Calculated properties

With ωB97X-D3(BJ), we obtain for the product complex of the gas-phase protolysis Rh(acac)(cod) + HN(CH3)2 → Rh(N(CH3)2)(cod) + Hacac (singlet; Hacac: acetylacetone (enol), acac: acetylacetonate, cod: 1,5-cyclooctadiene) a r_Rh–O (bond cleaved in the reaction) of 2.20 Å, a MBO of the Rh–O bond that breaks in the reaction of 0.15, a r_H–N (bond cleaved in the reaction) of 4.05 Å, a MBO of the H–N bond that breaks in the reaction of 0.00, a separation of the rhodium and nitrogen atoms between which the reaction forms a bond of 2.02 Å and a rhodium-nitrogen bond order from Mayer analysis for the bond that the reaction forms of 0.58.